Task: estimate the r²SCAN on HSE06 geometries result for Al on Si's site next to Hf on Si's site in β-Si3N4 (P63/m) (charge 0, spin 1/2, about Cs symmetry, nucleus: Al with 4 N at 1.79 to 1.86 Å, part of the defect, 1.86 Å from the atom with the most spin).
Answer: quadrupole coupling eQVzz/h of ²⁷Al -8.52 MHz and net spin on the atom (in its Voronoi cell) -0.004 electrons

Q: What does DD-PBE0 on HSE06 geometries give for the V_{Al}–Zr_{Al} center in AlN (charge 0, spin 1, about Cs symmetry, nucleus: Al with 4 N at 1.87 to 1.89 Å, 1.87 Å from the atom with the most spin, mean of 2 alike, the higher in isotropic coupling's size of 2 such)?
A: The quadrupole coupling eQVzz/h of ²⁷Al is 3.01 MHz and the net spin on the atom (in its Voronoi cell) is 0.000 electrons.